crystal	symmetry	theory	formation energy [eV per atom]
Cu2InGaO4	P2/m	r2SCAN meta-GGA	-1.39
Mg₂Ga₂S₂Se₃	P3̄m1, No. 164	r²SCAN+D3(BJ)	-1.18
Sc₂HfSe₄	Cmmm, No. 65	GGA-PBEsol	-1.60
Ba₃Sr₃O₂S₄	Cm, No. 8	GGA-PBEsol	-2.26